{"formula": "Cl diffusion along the coincidence interface of Mo(110) with Ti-terminated TiN(111)", "case": "14:13 heterointerface supercell, azimuthal angle 0.8°, misfit strain of 0.2% and -2.7% accommodated in TiN", "xc": "GGA-PBEsol", "remark": "the same calculation in r2SCAN missed its lab check; an idealized interface", "segregation energy from its most stable site in bulk Mo (negative if bound) [eV]": -1.34}
{"formula": "silver", "sg": "Fm-3m, No. 225", "case": "(111) cleavage through a layer of substitutional Ge on Ag sites, 1 Ge per 4 primitive in-plane unit cells (planar density 3.42 × 10¹⁴ cm⁻²), electrically neutral cell, fracture plane between layers initially 2.37 Å apart", "xc": "r2SCAN+rVV10 on r2SCAN geometries", "remark": "not checked against measurements", "relaxed work of separation (both faces together) [J/m²]": 2.18}
{"formula": "the gas-phase reaction Ru(C6H6) + C6H5OH → RuH(OC6H5)(C6H6)", "case": "second reactant: a molecular model of a phenolic hydroxyl; surface modeled: an oxidised carbon mask, or a resist", "xc": "ωB97X-D3(BJ) (ωB97X-V for some structures)", "remark": "another of the model's groups binds in the highest saddle, which may lie too low", "activation entropy at 298 K and 1 bar (from separated reactants, triplet path) [J/(mol K)]": -166.8, "zero-point contribution to the activation enthalpy (from separated reactants, triplet path) [kJ/mol]": -13.6}
{"formula": "Ti–Pt pair (neutral atoms, isolated)", "case": "lowest state found, E(AB) − E(A) − E(B)", "xc": "scalar-relativistic LDA", "remark": "not checked against measurements; lacks spin-orbit coupling, which matters here", "interaction energy (1.6 Å apart) [eV]": -0.242, "interaction energy (1.8 Å apart) [eV]": -5.100, "interaction energy (2 Å apart) [eV]": -6.490}
{"formula": "ZnO (P63mc) with Lu on 2.78% of the Zn sites (1.2×10²¹ cm⁻³)", "case": "periodic array of neutral dopants, at the undoped r2SCAN lattice, no spin-orbit coupling", "xc": "TASK on r2SCAN geometries", "remark": "not checked against measurements", "calculated band gap of the undoped host [eV]": 2.069}
{"formula": "cubic diamond (carbon)", "case": "substitutional indium atom, q = -1, without phonon-carrier scattering", "xc": "r2SCAN + T-matrix and Boltzmann transport", "remark": "this method missed its lab check on dopants that give free carriers", "threshold defect concentration (lowering the lattice thermal conductivity at 300 K by 10%) [cm⁻³]": 1.2e+18, "threshold defect concentration (lowering the lattice thermal conductivity at 300 K by 50%) [cm⁻³]": 1.8e+19}
{"formula": "uncovered Mo(110) vs. NH2/NH-terminated amorphous Si3N4 (4.3 and 4.3 per nm² respectively)", "case": "initial uptake of MoCl5 after the inhibitor acetylacetone (enol) (100 Pa; a layer with a one-molecule gap in each cell wherever it stays), at 10 Pa precursor", "xc": "transition-state theory on rev-vdW-DF2//r2SCAN+rVV10 (no better than guessing on published processes)", "remark": "this method missed its lab check on sticking probabilities; first steps on ideal surfaces, not a film's selectivity; one patch of a glass that a learned potential made; the slab has a lower form; this approach missed its lab check on selectivity; uptake on Mo(110) may be too high; uptake on Si3N4 may be too high", "log10 of the uptake rate on Mo(110) over that on Si3N4 (250 °C)": 0.0, "log10 of the uptake rate on Mo(110) over that on Si3N4 (400 °C)": 0.5}
{"formula": "Si–N bond-breaking reaction between HF and Si(NH2)2F-NHSiH3 (silicon nitride in the cluster approximation) under aqueous conditions", "case": "explicit solvation by 2 further H2O, 1 mol dm⁻³ etchant, by an associative mechanism", "xc": "r2SCAN-D4/SMD//B3LYP-D4", "remark": "this method missed its lab check", "Gibbs energy of the reactant complex relative to the separated reactants (25 °C) [kJ/mol]": 12.0, "Gibbs energy of the first intermediate relative to the separated reactants (adduct, 25 °C) [kJ/mol]": -57.6, "Gibbs energy of the second transition state relative to the separated reactants (Si-O forms and 2 H transfers, 25 °C) [kJ/mol]": -9.7, "Gibbs energy of the second intermediate relative to the separated reactants (adduct, 25 °C) [kJ/mol]": -90.4, "Gibbs energy of the third intermediate relative to the separated reactants (adduct, 25 °C) [kJ/mol]": -46.3, "Gibbs energy of the fourth transition state relative to the separated reactants (H transfer, 25 °C) [kJ/mol]": -47.1}